compound  space group  case  functional  remark  Fermi contact term for ⁶⁹Ga [MHz]  anisotropic part (A∥ − a_iso)/2 of the ⁶⁹Ga hyperfine interaction [MHz]
α-GaN  -  Mn-on-Ga substitution next to a F interstitial, charge -1, spin 2, about Cs symmetry, nucleus: Ga with 4 N at 1.94 to 1.96 Å, 3.2 Å from the atom with the most spin  hybrid DFT (HSE06)  the isotropic part lacks core polarization  16.8  1.17
beta-Ga2O3  No. 12  Li-on-Ga substitution, charge +1, spin 3/2, on the Ga site with 4 O at a mean 1.84 Å, about Cs symmetry, nucleus: Ga with 4 O at 1.82 to 1.89 Å, 3.54 Å from the atom with the most spin, mean of 2 alike  PBEsol on HSE06 geometries  the ground state is unsure; the isotropic part lacks core polarization  -24.0  0.46